Simulation summary

Crystal; Case; Functional; Remark; Mean tilt of the tails from the surface normal [degrees]
bare Nb(110); ordered monolayer of the phosphonic acid C4H11O3P (R-PO(OH)2 → RPO3H* + ½ H2, R = butyl), 3.72 molecules per nm², 2 per cell; rev-vdW-DF2; "this kind of calculation missed its lab check; such tilts were far too large"; 46
pristine AlN(10-10); ordered monolayer of the phosphonic acid C18H39O3P (R-PO(OH)2 → RPO3H* + H*, R = octadecyl, H* on a surface anion), molecular coverage 4.32 nm⁻², 2 per periodic cell; rev-vdW-DF2; "this kind of calculation missed its lab check; such tilts were far too large; protons moved, so the layer isn't quite the equation's product; the molecules pull a cation off the surface, and may etch it"; 42.5
unpassivated (0001) face of hexagonal La2O3; ordered monolayer of the phosphonic acid C18H39O3P (R-PO(OH)2 → RPO3H* + H*, R = octadecyl, H* on a surface anion), molecular coverage 3.74 nm⁻², 2 per periodic cell; rev-vdW-DF2; "this kind of calculation missed its lab check; such tilts were far too large; protons moved, so the layer isn't quite the equation's product; includes a rearrangement of the surface"; 50.5
clean silver (111) surface; ordered monolayer of the amine C18H39N (R-NH2 → RNH2*, R = octadecyl), molecular coverage 5.56 nm⁻², 2 per periodic cell; rev-vdW-DF2; "this kind of calculation missed its lab check; such tilts were far too large; not every molecule is bonded to the surface"; 20.5
clean rhodium (111) surface; ordered monolayer of the alcohol C4H10O (R-OH → RO* + ½ H2, R = butyl), molecular coverage 4.6 nm⁻², 2 per periodic cell; rev-vdW-DF2; "this kind of calculation missed its lab check; such tilts were far too large"; 37.5
clean iridium (111) surface; ordered monolayer of the phosphonic acid C6H7O3P (R-PO(OH)2 → RPO3H* + ½ H2, R = phenyl), molecular coverage 5.24 nm⁻², 2 per periodic cell; rev-vdW-DF2; "this kind of calculation missed its lab check; such tilts were far too large"; 7.5
Si(111), with one OH on each top Si atom; ordered monolayer of the silanetriol C18H40O3Si (O-H* + R-Si(OH)3 → O-Si(OH)2R* + H2O, R = octadecyl), 3.91 molecules per nm², 2 per cell; rev-vdW-DF2; "this kind of calculation missed its lab check; such tilts were far too large; the silanes aren't cross-linked"; 46.5
pristine ZrN(100); ordered monolayer of the carboxylic acid C11H5F17O2 (R-COOH → RCOO* + ½ H2, R = 1H,1H,2H,2H-perfluorodecyl), molecular coverage 3.18 nm⁻², 2 per periodic cell; rev-vdW-DF2; "this kind of calculation missed its lab check; such tilts were far too large"; 39.5